DFT results

r2SCAN+U run on cubic Cu₃WO₆ (space group Pa3̄) finished: calculated energy band gap = 1.19 eV
r2SCAN+rVV10 run on trigonal Au₄PCl (space group P3̄) finished: calculated energy band gap = 0.00 eV
r2SCAN run on triclinic Ca₂WAl (space group P1̄) finished: calculated energy band gap = 0.00 eV
B3LYP run on trigonal Ir₂WO₆ (space group P321) finished: calculated energy band gap = 2.65 eV
r2SCANh run on ZrSeS (space group P3m1) finished: calculated energy band gap = 1.51 eV [observed: ZrSeS (P-3m1): band gap 1.46 eV (single crystal, n-type, approximate)]
HSE06 run on triclinic Pa₂Ti₂Sn₄O₁₃ (space group P1) finished: calculated energy band gap = 2.39 eV
r2SCAN run on monoclinic Ag₂Zn₃O₄ (space group Cc) finished: calculated energy band gap = 0.09 eV
r2SCAN+rVV10 run on HfZrSn2O6 (space group Pc) finished: calculated energy band gap = 2.29 eV
r2SCAN run on triclinic In₃C₂ (space group P1̄) finished: calculated energy band gap = 0.00 eV
r2SCAN run on Ca2Si3S (space group R-3m) finished: calculated energy band gap = 0.00 eV
HSE06 run on monoclinic Li₅Mn₂P₃O₆ (space group P2) finished: calculated energy band gap = 1.32 eV
HSE06 run on rhombohedral ScAl(BO₃)₂ (space group R3̄) finished: calculated energy band gap = 6.44 eV